Ta-doped SnO2 (P42/mnm, 2.08% of Sn sites substituted, 5.7×10²⁰ cm⁻³), periodic array of neutral dopants, at the undoped r2SCAN lattice, no spin-orbit coupling by LAK on r2SCAN geometries (remark: not checked against measurements) => calculated host bandgap before doping 2.185 eV
InGaZnO4 (R3m) with [Ti_Ga] = 7.7×10²⁰ cm⁻³ (6.25% of all Ga sites), crystal with Ga and Zn in separate layers, periodic array of neutral dopants, at the undoped r2SCAN lattice, no spin-orbit coupling by r2SCAN (remark: not checked against measurements) => calculated host bandgap before doping 1.746 eV
heavily doped GaAs (F-43m) with 1.56% substitution of As by Se ([Se] = 3.4×10²⁰ cm⁻³), periodic array of neutral dopants, at the undoped r2SCAN lattice, no spin-orbit coupling by r2SCAN (remark: not checked against measurements) => calculated host bandgap before doping 0.925 eV
In2O3 (Ia-3) with Mo on 6.25% of the In sites (1.9×10²¹ cm⁻³), periodic array of neutral dopants, site beside 6 O, at the undoped r2SCAN lattice, site symmetry -3, no spin-orbit coupling by r2SCAN (remark: not checked against measurements) => calculated host bandgap before doping 1.647 eV
SiGe (F-43m) with C on 0.926% of the Ge sites (2.2×10²⁰ cm⁻³), ordered alloy, periodic array of neutral dopants, at the undoped r2SCAN lattice, no spin-orbit coupling by TASK on r2SCAN geometries (remark: not checked against measurements) => calculated host bandgap before doping 1.106 eV, calculated bandgap from the top of the filled bands to the bottom of the empty bands in the doped cell, on the sampled k-mesh 1.076 eV
carbon-doped germanium (Fd-3m) with a substitutional dopant concentration of 8.1×10²⁰ cm⁻³ (1.85 at.%), periodic array of neutral dopants, at the undoped r2SCAN lattice, no spin-orbit coupling, conduction band edge taken at L by HSE06 on r2SCAN geometries (remark: not checked against measurements; the band edge that is followed isn't the host's outermost in this method) => calculated host bandgap before doping 0.752 eV
2H-MoSe2 (P63/mmc) with As on 2.08% of the Se sites (6.7×10²⁰ cm⁻³), bulk layered crystal, periodic array of neutral dopants, at the undoped r2SCAN+rVV10 lattice, no spin-orbit coupling by r2SCAN on r2SCAN+rVV10 geometries (remark: not checked against measurements) => calculated host bandgap before doping 0.998 eV
InGaZnO4 (R3m) containing 3.1×10²¹ cm⁻³ of Sb_Ga defects (25% of Ga sites), crystal with Ga and Zn in separate layers, periodic array of neutral dopants, at the undoped r2SCAN lattice, no spin-orbit coupling by HSE06 on r2SCAN geometries (remark: not checked against measurements) => calculated host bandgap before doping 2.996 eV, calculated bandgap from the top of the filled bands to the bottom of the empty bands in the doped cell, on the sampled k-mesh 1.758 eV
Zr-doped ZnO (P63mc, 2.08% of Zn sites substituted, 8.8×10²⁰ cm⁻³), periodic array of neutral dopants, at the undoped r2SCAN lattice, no spin-orbit coupling by LAK on r2SCAN geometries (remark: not checked against measurements) => calculated host bandgap before doping 1.462 eV
Si-doped β-Ga2O3 (C2/m, 8.33% of Ga sites substituted, 3.2×10²¹ cm⁻³), periodic array of neutral dopants, site beside 4 O, at the undoped r2SCAN lattice, no spin-orbit coupling by r2SCAN (remark: not checked against measurements) => calculated host bandgap before doping 2.965 eV
InP (F-43m) with Ge on 1.56% of the P sites (3.1×10²⁰ cm⁻³), periodic array of neutral dopants, at the undoped r2SCAN+rVV10 lattice, no spin-orbit coupling by LAK on r2SCAN geometries (remark: not checked against measurements) => calculated host bandgap before doping 1.606 eV
Te-doped GaN (P63mc, 1.39% of N sites substituted, 6.1×10²⁰ cm⁻³), periodic array of neutral dopants, at the undoped r2SCAN lattice, no spin-orbit coupling by TASK on r2SCAN geometries (remark: not checked against measurements) => calculated host bandgap before doping 2.982 eV
2H-MoS2 (space group P63/mmc) doped with 2.3×10²¹ cm⁻³ bromine occupying 6.25% of the sulfur sites, bulk layered crystal, periodic array of neutral dopants, at the undoped r2SCAN+rVV10 lattice, no spin-orbit coupling by r2SCAN on r2SCAN+rVV10 geometries (remark: not checked against measurements) => calculated host bandgap before doping 1.030 eV
Si (Fd-3m) with C on 1.56% of the Si sites (7.7×10²⁰ cm⁻³), periodic array of neutral dopants, at the undoped r2SCAN lattice, no spin-orbit coupling by TASK on r2SCAN geometries (remark: not checked against measurements) => calculated host bandgap before doping 1.024 eV, calculated bandgap from the top of the filled bands to the bottom of the empty bands in the doped cell, on the sampled k-mesh 1.016 eV
heavily carbon-doped InP (F-43m, 1.2×10²¹ dopant atoms/cm³ on 6.25% of the indium sites), periodic array of neutral dopants, at the undoped r2SCAN+rVV10 lattice, site symmetry 3m, no spin-orbit coupling by LAK on r2SCAN geometries (remark: not checked against measurements) => calculated host bandgap before doping 1.605 eV
heavily doped InP (F-43m) with 3.7% substitution of In by Cd ([Cd] = 7.3×10²⁰ cm⁻³), periodic array of neutral dopants, at the undoped r2SCAN+rVV10 lattice, no spin-orbit coupling by TASK on r2SCAN geometries (remark: not checked against measurements) => calculated host bandgap before doping 1.814 eV
P63mc 4H-SiC with 1.56% substitution of C by P (7.6×10²⁰ cm⁻³), periodic array of neutral dopants, site beside 4 Si (hexagonal), at the undoped r2SCAN lattice, site symmetry 3m, no spin-orbit coupling by HSE06 on r2SCAN geometries (remark: not checked against measurements) => calculated host bandgap before doping 3.136 eV
SnO2 (P42/mnm) with Bi on 6.25% of the Sn sites (1.7×10²¹ cm⁻³), periodic array of neutral dopants, at the undoped r2SCAN lattice, no spin-orbit coupling by HSE06 on r2SCAN geometries (remark: not checked against measurements) => calculated host bandgap before doping 2.827 eV, calculated bandgap from the top of the filled bands to the bottom of the empty bands in the doped cell, on the sampled k-mesh 0.229 eV
4H-SiC (P63mc) with Sn on 2.78% of the C sites (1.3×10²¹ cm⁻³), periodic array of neutral dopants, site beside 4 Si (hexagonal), at the undoped r2SCAN lattice, site symmetry 3m, no spin-orbit coupling by HSE06 on r2SCAN geometries (remark: not checked against measurements) => calculated host bandgap before doping 3.137 eV
heavily doped SiGe (F-43m) with 3.12% substitution of Ge by In ([In] = 7.3×10²⁰ cm⁻³), ordered alloy, periodic array of neutral dopants, at the undoped r2SCAN lattice, no spin-orbit coupling by TASK on r2SCAN geometries (remark: not checked against measurements) => calculated host bandgap before doping 1.105 eV
heavily gallium-doped germanium (Fd-3m, 3.12% of sites substituted, 1.4×10²¹ cm⁻³), periodic array of neutral dopants, at the undoped r2SCAN lattice, no spin-orbit coupling, conduction band edge taken at L by TASK on r2SCAN geometries (remark: not checked against measurements; the band edge that is followed isn't the host's outermost in this method) => calculated host bandgap before doping 0.786 eV
InGaZnO4 (R3m) with Ti on 11.1% of the In sites (1.4×10²¹ cm⁻³), crystal with Ga and Zn in separate layers, periodic array of neutral dopants, at the undoped r2SCAN lattice, no spin-orbit coupling by HSE06 on r2SCAN geometries (remark: not checked against measurements) => calculated host bandgap before doping 2.995 eV, calculated bandgap from the top of the filled bands to the bottom of the empty bands in the doped cell, on the sampled k-mesh 0.168 eV
heavily doped SiGe (F-43m) with 0.926% substitution of Ge by Bi ([Bi] = 2.2×10²⁰ cm⁻³), ordered alloy, periodic array of neutral dopants, at the undoped r2SCAN lattice, no spin-orbit coupling by r2SCAN (remark: not checked against measurements) => calculated host bandgap before doping 0.774 eV
zinc-blende SiC (3C, F-43m) containing 4.5×10²⁰ As atoms/cm³ in place of 0.926% of the Si atoms, periodic array of neutral dopants, at the undoped r2SCAN lattice, no spin-orbit coupling by TASK on r2SCAN geometries (remark: not checked against measurements) => calculated host bandgap before doping 1.990 eV